Computed values

an antiparallel MgBr2 homobilayer with the stacking sequence AbC AcB (stacking order: bottom → top, anions: uppercase) was studied in HSE06 on r2SCAN+rVV10 geometries (remark: not checked against measurements), where its mean electrostatic potential at the upper layer's atoms minus the lower's equals -3.9 mV.